Compound; System; Functional; Remark; E_max(proposed path) − E(adsorbed reactant) [eV]
SiH4* → SiH3* + H* step on a NiSi(111) slab with Ni/Si termination and 1.3 iPr-amd per nm² already adsorbed; 1.54 nm² cell, iPr-amd: N,N'-diisopropylacetamidinate; optB88-vdW//rev-vdW-DF2; "the same calculation in rev-vdW-DF2 missed its lab check on clean surfaces' barriers; an adsorbed state may be short-lived; no saddle was found on the path"; 0.36
SiBrI(ads) → SiBr(ads) + I(ads) on tetragonal MoSi2(110) (Mo/Si termination); -; r2SCAN+rVV10//rev-vdW-DF2; "the same calculation in rev-vdW-DF2 missed its lab check; no saddle, as the path falls straight to the products"; 0.07
formation of Zn(C2H5)* and C2H5* from Zn(C2H5)2* on the (0001) facet of Ru already carrying 4.9 C2H5* per nm²; slab area 1.02 × 10⁻¹⁴ cm² per cell; r2SCAN+rVV10//rev-vdW-DF2; "the same calculation in rev-vdW-DF2 missed its lab check on clean surfaces' barriers; an adsorbed state may be short-lived; the layer has a lower arrangement that the search missed; the search may have missed a lower arrangement of the layer; no saddle, as the path falls straight to the products"; 0.14
reaction AlI3* → AlI2* + I* on Al-terminated θ-CuAl2(001) precovered with 3.8 (Cp) per nm²; slab area 1.83 × 10⁻¹⁴ cm² per cell; rev-vdW-DF2; "this method missed its lab check on clean surfaces' barriers; the surface itself rearranges; the search may have missed a lower arrangement of the layer; no saddle, and the path may rise further"; 1.70